| formula | space group | method | lightness (L*) | a* value | b* | CIELAB chroma C* |
|---|---|---|---|---|---|---|
| Zr4SnC2 | Cmcm | r2SCAN meta-GGA | 72 | 0.00 | -2 | 2 |